DFT results

Within DFT-r2SCAN, Nb2SrO4 (space group Pnma) is found to have a volume of 12.3 Å^3/atom.